## ScCo5 (P6/mmm)
DFT-PBEsol results
enthalpy of formation: -0.10 eV per atom

## H$_2$Pb$_2$O$_3$ (No. 164)
rev-vdW-DF2 results
enthalpy of formation: -1.04 eV per atom

## Ti5Ta (Amm2)
MS-PBEl results
remark: doubtful: it includes the strain energy of another functional's geometry
enthalpy of formation: 0.06 eV per atom

## TaAuGa$_2$ (No. 123)
PET-OMat-S (machine-learned potential) results
enthalpy of formation: -0.16 eV per atom